Computed values

With PBEsol on r2SCAN geometries, we obtain for Os migration by the interstitial mechanism in Pd2Si (P-62m) (remark: not checked against measurements) an energy cost of the true interstitial over the most stable form, where it replaces a host atom on its site of 0.25 eV.